DFT-PBEsol run on (010)-oriented AuCuIn8 surface (C222), 17.9 Å thick film finished: E_surf = 0.52 J/m^2
PET-OMAD-S (machine-learned potential) run on (11-20)-oriented HfMoN2 surface (P-6m2), 5.9 Å thick film finished: E_surf = 2.27 J/m^2
DFT-PBE run on (110)-oriented cubic aluminum phosphide surface, 3.9 Å thick film finished: E_surf = 0.71 J/m^2
DFT-PBEsol run on (11-20)-oriented Pd2AuSn2 surface (P3m1), 4.4 Å thick film finished: E_surf = 0.90 J/m^2
SevenNet-l3i5 (machine-learned potential) run on zirconium titanate (ZrTiO4) (C2/m), (100) surface, 15.6 Å thick film finished: E_surf = 0.72 J/m^2
DFT (r2SCAN) run on (11-20)-oriented GaAlNAs surface (P3m1), 5.3 Å thick film finished: E_surf = 0.42 J/m^2
PET-OMat-S (machine-learned potential) run on (010)-oriented CoNiSi surface (Pnma), 3.6 Å thick film finished: E_surf = 2.04 J/m^2
DFT-PBEsol run on (11-20)-oriented BeCdHgSe3 surface (P3m1), 6.1 Å thick film finished: E_surf = 0.23 J/m^2
PW91 run on (11-20)-oriented Mg3HgSTe3 surface (P3m1), 8.9 Å thick film (remark: doubtful: it includes the strain energy of another functional's geometry) finished: E_surf = 0.25 J/m^2
DFT-PBEsol run on (110)-oriented fcc cobalt surface, 4.9 Å thick film finished: E_surf = 2.87 J/m^2 [measured: Co (Fm-3m): mean surface energy = 1.95 J/m² (solid-vapour, near melting point)]
DFT-PBE run on PtNi3 (C2/m), (110) surface, 8.8 Å film finished: E_surf = 2.10 J/m^2
PET-OMat-S (machine-learned potential) run on (11-20)-oriented Hf4Al2CN surface (P-3m1), 4.8 Å thick film finished: E_surf = 2.05 J/m^2
PET-OMat-S (machine-learned potential) run on (11-20)-oriented NiFe surface (P-6m2), 6.2 Å thick film finished: E_surf = 2.41 J/m^2
DFT-PBEsol run on (110)-oriented TiNbCN surface (P4/mmm), 8.8 Å thick film (remark: doubtful: it includes the strain energy of another functional's geometry) finished: E_surf = 1.60 J/m^2
DFT-PBEsol run on (11-20)-oriented Al3As2Sb surface (P3m1), 10.3 Å thick film finished: E_surf = 0.67 J/m^2
EAM (force field) run on MgZr (R-3m), (11-20) surface, 6.1 Å film finished: E_surf = 1.41 J/m^2
DFT-PBE run on MoCoSi (F-43m), (110) surface, 5.9 Å film finished: E_surf = 2.00 J/m^2
DFT-PBEsol run on dicalcium nitride (Ca2N) (R-3m), (11-20) surface, 3.6 Å thick film finished: E_surf = 0.68 J/m^2
DFT-PBE run on (100)-oriented WPt3 surface (I4/mmm), 9.8 Å thick film finished: E_surf = 2.31 J/m^2
DFT-PBEsol run on (110)-oriented C11b molybdenum disilicide surface, 6.8 Å thick film finished: E_surf = 2.42 J/m^2
DFT (r2SCAN) run on (110)-oriented WMoN surface (Imma), 7.5 Å thick film finished: E_surf = 2.86 J/m^2
DFT (r2SCAN) run on chromium niobate (CrNbO4) (I-4m2), (100) surface, 7.7 Å thick film (remark: doubtful: it includes the strain energy of another functional's geometry) finished: E_surf = 0.83 J/m^2
PET-OMat-S (machine-learned potential) run on (100)-oriented WSnO4 surface (Cmmm), 6.8 Å thick film finished: E_surf = 1.30 J/m^2
DFT (r2SCAN) run on (11-20)-oriented hexagonal magnesium diboride surface, 6.2 Å thick film (remark: doubtful: it includes the strain energy of another functional's geometry) finished: E_surf = 2.48 J/m^2